Calculated properties

formula, symmetry, theory, specific heat capacity at constant volume cV (T = 298 K) [J/g·K]
tetragonal Sr3BaSb2O, No. 107, r2SCAN+rVV10, 0.254